DFT results

1. GeSiO4 [P21/c], +2.4% biaxial strain in the (010) plane, other dimensions held: PET-MAD-S 1.6 (machine-learned potential) energy relative to the unstrained cell 19.86 meV/atom, mean in-plane stress, positive in tension 14.83 GPa
2. Pd2CoAl [P3m1], at 2.5 GPa: PET-OMat-S (machine-learned potential) volume 14 Å³/atom
3. MnSbTe3 [C2/m]: LDA net magnetic moment 0.0 μB/atom
4. Sb2Te3, two-dimensional crystal: r2SCAN formation energy -0.1 eV/atom
5. wurtzite InSb: r2SCAN elastic constant C44 16.68 GPa, Poisson's ratio (Hill average) 0.279, Vickers hardness (empirical estimate) 3.224 GPa, longitudinal speed of sound in a polycrystal 3.535 km/s, transverse speed of sound in a polycrystal 1.957 km/s, elastic Debye temperature 198.0 K; vs lab value: InSb (F-43m): longitudinal speed of sound 3.7 km/s, transverse speed of sound 1.91 km/s (293 K); InSb (sphalerite, F-43m): Poisson's ratio 0.27, Vickers hardness 2.2 GPa (50 g load); InSb (zincblende, F-43m): Debye temperature 200 K (0 K)
6. cinnabar-type HgTe: BLYP+D3(BJ) (remark: doubtful: the gap is so narrow that the bands may be crossed or inverted) calculated band gap 0.1 eV; vs lab value: HgTe (phase not stated): band gap 0.0 eV (zero-gap material)
7. In2PTe [Ama2]: LDA volume 26 Å³/atom
8. calcium zirconium cadmium antimonide (CaZrCd4Sb4) [P2/m]: PBEsol (remark: doubtful) density of states within about 0.2 eV of the Fermi level 0.351 states/eV per atom